DFT results

Si (silicon), sulfur–chlorine defect pair ($\mathrm{S_{Si}}$–$\mathrm{Cl_{i}}$), charge 0, spin 1/2, about Cs symmetry, nucleus: Si with 1 Cl at 2.09 Å and 3 Si at 2.32 to 2.34 Å, 4.77 Å from the atom with the most spin | DD-PBE0 on HSE06 geometries (remark: the isotropic part lacks core polarization) | ²⁹Si isotropic hf coupling (A$_{xx}$ + A$_{yy}$ + A$_{zz}$)/3: -12.2 MHz | axial spin-dipolar term b of the ²⁹Si A-tensor (A∥ = a$_{iso}$ + 2b): -6.45 MHz
α-quartz silica [#154], fluorine–hydrogen defect pair ($\mathrm{F_{i}}$–$\mathrm{H_{i}}$), charge +1, spin 1/2, about C1 symmetry, nucleus: Si with 4 O at 1.60 to 1.63 Å, 3.06 Å from the atom with the most spin | r2SCAN on HSE06 geometries (remark: HSE06, which gave the structure, may spread the hole too far; the isotropic part lacks core polarization) | ²⁹Si isotropic hf coupling (A$_{xx}$ + A$_{yy}$ + A$_{zz}$)/3: 2.68 MHz | axial spin-dipolar term b of the ²⁹Si A-tensor (A∥ = a$_{iso}$ + 2b): -0.74 MHz
4H-SiC [P63mc], N on C's site next to a vacancy of Si, 4H polytype, charge -1, spin 1, on the hexagonal site of C and the quasi-cubic site of Si, about Cs symmetry, nucleus: Si with 4 C at 1.84 to 1.90 Å, 1.84 Å from the atom with the most spin, mean of 2 alike | r2SCAN on HSE06 geometries (remark: the isotropic part lacks core polarization) | ²⁹Si isotropic hf coupling (A$_{xx}$ + A$_{yy}$ + A$_{zz}$)/3: 10.8 MHz | axial spin-dipolar term b of the ²⁹Si A-tensor (A∥ = a$_{iso}$ + 2b): -0.72 MHz
beta-silicon nitride [#176], silicon self-interstitial, charge -1, spin 1/2, about Cs symmetry, nucleus: Si with 4 N at 1.72 to 1.80 Å, 2.84 Å from the atom with the most spin, mean of 2 alike | PBEsol on HSE06 geometries (remark: the isotropic part lacks core polarization) | ²⁹Si isotropic hf coupling (A$_{xx}$ + A$_{yy}$ + A$_{zz}$)/3: -8.60 MHz | axial spin-dipolar term b of the ²⁹Si A-tensor (A∥ = a$_{iso}$ + 2b): -0.63 MHz